First-principles data

triclinic C13H14N4O4 [#2] by r2SCAN+rVV10 → average atomic basin volume of carbon from Bader analysis 9.1 Å^3, average atomic basin volume of hydrogen from Bader analysis 5.5 Å^3, average atomic basin volume of oxygen from Bader analysis 16.7 Å^3, average atomic basin volume of nitrogen from Bader analysis 13.0 Å^3
La2CuAl7 [P4mm] by r²SCAN → density of states at the Fermi level 0.27 per eV per atom
cubic MnAg4Cl6F [#216] by r2SCAN+U+rVV10 → Ag 4d partial density of states at the Fermi level per eV per Ag atom 0.35, Mn 3d partial density of states at the Fermi level per eV per Mn atom 0.66, Cl 3p partial density of states at the Fermi level per eV per Cl atom 0.39, F 2p partial density of states at the Fermi level per eV per F atom 0.049
monoclinic PtAg3Cl6F2 [#12] by HSE → calculated Eg 0.1 eV
monoclinic PtMnSe4 [#10] by r2SCAN+rVV10 → calculated band gap in the presence of spin-orbit coupling 0.00 eV
RbKFe2Cl8 [C2/m] by HSE → calculated Eg 3.7 eV
monoclinic Sc6GeP2Se3 [#12] by r²SCAN → average atomic basin volume of scandium from Bader analysis 11.1 Å^3, average atomic basin volume of germanium from Bader analysis 29.5 Å^3, average atomic basin volume of phosphorus from Bader analysis 27.9 Å^3, average atomic basin volume of selenium from Bader analysis 29.4 Å^3
C6H4N2O [P21/c] by r2SCAN+rVV10 → m* of holes at 3° from the normal to (100) 1.9 m₀, hole effective mass at 3° from the c axis 11 m₀, hole effective mass along the b axis 18 m₀
orthorhombic ordered In0.5Ga0.5 [#59] by r²SCAN → distance between nearest gallium atoms 2.84 Å, In–Ga nearest-neighbor distance 3.13 Å
Cs3Cr2Cl9 [P63/mmc] by r2SCAN+U+rVV10 → avg. Bader charge (Cs) 0.88 e, avg. Bader charge (Cr) 1.64 e, avg. Bader charge (Cl) -0.66 e
trigonal RbP3O8 [#147] by r²SCAN → calculated Eg 6.0 eV
monoclinic PuHgO4 [#14] by r2SCAN+U → width of the fully spin-polarized energy window below the VBM 0.06 eV, onset of opposite-spin states above the bottom of the conduction band 0.70 eV
orthorhombic Sn2AlAu2 [#36] by r²SCAN → Fermi-level DOS including spin-orbit effects 0.27 per eV per atom
monoclinic Mo4V3Ti4 [#12] by r²SCAN → elastic tensor component C11 231 GPa, elastic tensor component C12 140 GPa, elastic tensor component C13 116 GPa, elastic tensor component C22 211 GPa, elastic tensor component C23 112 GPa, elastic tensor component C33 249 GPa
monoclinic ReLi2Na3O6 [#12] by r²SCAN → Re 5d orbital occupancy per atom 3.8, mean energy of the filled rhenium 5d states measured from the valence band edge -4.63 eV, O 2p orbital occupancy per atom 5.0, mean energy of the filled oxygen 2p states measured from the valence band edge -1.82 eV
GeVO(PO4) [P-1] by r2SCAN+U → Ge-site Vzz -25.6 ×10²¹ V/m², EFG asymmetry (Ge) 0.15, absolute value of eQV_zz/h at the germanium nucleus 121 MHz, highest zero-field quadrupole resonance frequency of the Ge nuclei 20.2 MHz, V-site Vzz -5.93 ×10²¹ V/m², EFG asymmetry (V) 0.25